| Formula | System | Functional | Remark | Activation energy from the adsorbed state [eV] | E_b,rev referenced to the adsorbed products [eV] | Energetic span δE, max(E_j − E_i) with state j after state i, desorption included [eV] |
|---|---|---|---|---|---|---|
| α-cristobalite SiO2(101) with 4.9 single silanols per nm² | reaction O-Co(C5H5)* + H2 → O-CoH* + CpH (co-reactant's ligand exchange; following O-H* + CoCp2 → O-Co(C5H5)* + CpH; the grafted Co is bonded to one O and one OH of the surface), 1.63 nm² cell | r2SCAN+rVV10 | this method missed its lab check on barriers; a spin crossing wasn't calculated; the reference surface isn't in its lowest form | 0.73 | 0.18 | 1.70 |